Computed values

Q: What does DFT (LDA) give for a two-dimensional structure of As (+1% biaxial strain in its plane)?
A: The energy relative to the unstrained cell is 2.109 meV/atom and the mean in-plane stress, positive in tension is 0.861 N/m.

Task: estimate the DFT (PBE) result for ScGaAl2N4 (scandium gallium aluminum nitride) in No. 8.
Answer: volume 12.0 Å³/atom

Task: estimate the PET-OMat-S (machine-learned potential) result for In3ClBr2 in P-6m2.
Answer: elastic constant C44 6.81 GPa

Q: What does PET-MAD-S 1.6 (machine-learned potential) give for wurtzite AlAs in No. 186?
A: The elastic constant C44 is 31.80 GPa, the Poisson's ratio (Hill average) is 0.259, the Vickers hardness (empirical estimate) is 6.002 GPa, the longitudinal speed of sound in a polycrystal is 5.758 km/s, the transverse speed of sound in a polycrystal is 3.284 km/s and the elastic Debye temperature is 382.3 K.
When AlAs (F-43m) is measured, the Knoop hardness is 490 kgf/mm² and the longitudinal speed of sound is 5.7 km/s (approximate, derived from GaAs/AlAs superlattice line frequencies with elastic model, along growth axis, Raman folded acoustic phonons). When AlAs (sphalerite, F-43m) is measured, the Debye temperature is 417 K. When AlAs (zincblende, F-43m) is measured, the Poisson's ratio is 0.3.

Task: estimate the DFT (PBEsol) result for intermetallic Lu3Pt2NiBi3 in No. 44.
Answer: lattice constant a 4.587 Å, lattice constant b 13.75 Å, lattice constant c 6.500 Å, density 12.97 g/cm³ and mean distance to the nearest neighbour 2.768 Å

Q: What does DFT (r2SCAN) give for ordered Si0.5Ge0.5 in No. 11 (-1% biaxial strain in the (001) plane)?
A: The electron effective mass is 0.27 m_e.

Q: What does DFT (LDA) give for TiSiTe2 in No. 25 (remark: doubtful: it includes the strain energy of another functional's geometry)?
A: The formation energy is -0.21 eV/atom.

Task: estimate the DFT (PBE) result for ordered Mg0.6Zn0.4O in No. 166 (+3% uniaxial strain along [0001], other dimensions held).
Answer: electron effective mass 0.29 m_e

Task: estimate the EAM (force field) result for intermetallic PtAgCu2 in No. 166 (+0.8% uniaxial strain along [0001]).
Answer: energy relative to the unstrained cell 0.471 meV/atom and uniaxial stress, positive in tension 1.364 GPa

Task: estimate the DFT (PBE) result for Ge3Si3N8 in P-6 (+2% biaxial strain in the (0001) plane, other dimensions held) (remark: without LO-TO splitting).
Answer: highest zone-center phonon 911 cm-1

Q: What does DFT (PBE) give for CsTmCoS3 (cesium thulium cobalt sulfide) in No. 63?
A: The volume is 26.6 Å³/atom.

Q: What does PBE+U give for intermetallic Gd2FeGa7 in No. 99?
A: The lattice constant a is 4.179 Å and the lattice constant c is 10.97 Å.

Q: What does DFT (PBEsol) give for dolomite-type BaB2TiO6 in No. 148 (+3% uniaxial strain along [0001]) (remark: without LO-TO splitting)?
A: The highest zone-center phonon is 1214 cm-1.

Q: What does MACE-MPA-0 (machine-learned potential) give for Cs2AuYI6 (cesium gold yttrium iodide) in No. 123?
A: The volume is 47.4 Å³/atom.

Task: estimate the PBE+D3(BJ) result for Zn2Si2Se3Te3 in No. 8.
Answer: formation energy -0.13 eV/atom

Q: What does PW91 give for a two-dimensional structure of Zn2NBr (on the lattice of Zn2NCl) (remark: doubtful)?
A: The ionization potential is 4.12 eV.